Computed values

formula, space group, case, measured, functional, result
As₂GeO₇, P2₁/c, -, -, G₀W₀@r²SCAN, calculated band gap by G0W0 5.99 eV
Ag₂InTh, Fm3̄m, "neutral missing In atom, indium chemical potential at its upper limit", -, r2SCAN meta-GGA, formation energy 2.2 eV
KN₃OTi₃, P4/nmm, -, -, r2SCAN meta-GGA, mean surface energy of the equilibrium shape 0.56 J/m²; share of the equilibrium shape on its main form of face 61 %; flatness of the equilibrium shape 3.69; elongation of the equilibrium shape 1; sphericity of the equilibrium shape 0.69; formation energy of a 5 nm particle -1.826 eV per atom
Pt₂Zn, P2/m, (001)-oriented surface, -, r2SCAN meta-GGA, surface energy 1.5 J/m²
Li₂MgNi₃O₈, R3̄m, "(0001)-oriented surface, NM calculation", -, r2SCAN meta-GGA, ionization energy 4.5 eV
Co6AlSi, P4/mmm, (112) surface, -, RPBE, adsorption energy of COOH by RPBE -0.65 eV; adsorption energy of HCOO by RPBE -1.29 eV; adsorption energy of COOH less that of HCOO by RPBE 0.64 eV
Li5Ga4Al11O10N10, Pmc21, -, -, HSE06 hybrid DFT, volume 10 Å³ per atom
YPd2Ga, Pnma, (101) surface, -, RPBE, adsorption energy of O by RPBE -0.83 eV
Ba₉O₂₄Sb₂V₄, P3̄m1, -, -, r2SCAN meta-GGA, density 5.36 g/cm³; energy above competing phases 25 meV/atom; cohesive energy 5.70 eV/atom
H₄N₂Sr₃, R3̄m, -, -, r²SCAN+rVV10, formation energy -0.8 eV per atom
B₅CP₅Si, P3m1, -, -, r²SCAN+rVV10, magnetic moment 0.0 μB per atom
BMgO₃Rb, P2₁3, -, -, r2SCAN meta-GGA, magnetic moment 0.0 μB per atom
AlRe₄Ta₂W, I4/mmm, (100)-oriented surface, -, r2SCAN meta-GGA, work function 4.8 eV
AlCa₂O₇PZn, P2₁, -, -, r2SCAN meta-GGA, formation energy -2.9 eV per atom
Cu₂₇LuO₂₈PdSr₁₃, P1, -, -, B3LYP, formation energy -1.6 eV per atom
C₉RbTa₉, P4/mmm, He in an interstitial position, -, r2SCAN meta-GGA, binding energy of one added He atom -0.84 eV; volume that one added He atom takes up 3.1 Å³; change of the cell's net moment with one He atom added 0.00 μB
CsMoSb₅Sn₆V₈, Cmmm, -, -, r²SCAN+rVV10, largest atomic moment 1.15 μB; magnetisation 0.00 T; size of the spin polarisation at Fermi level 0.00 %
AuN₂Pa, R3̄m, -, -, r2SCAN meta-GGA, magnetic moment 0.0 μB per atom
RuP, P213, -, RuP (Pnma): density 8.194 g/cm³ (x-ray), r2SCAN meta-GGA, density 7.58 g/cm³; energy above competing phases 124 meV/atom; cohesive energy 5.35 eV/atom; states at Fermi level 0.29 per eV per atom
PtSnTe, Pbca, -, -, BEEF-vdW, volume 25 Å³ per atom
C₃₇W₃₅, Amm2, -, -, r2SCAN meta-GGA, bulk modulus 384 GPa
LiMo₁₆O₅₆RuZn₆, P1, -, -, r2SCAN meta-GGA, density 3.37 g/cm³; energy above competing phases 71 meV/atom; cohesive energy 5.27 eV/atom
Ru₂Si₃ (ruthenium sesquisilicide), Pca2₁, -, -, r2SCAN meta-GGA, magnetic moment 0.0 μB per atom
Li₃NbS₈Zn₄, P2, (021)-oriented surface, -, r2SCAN meta-GGA, surface energy 0.5 J/m²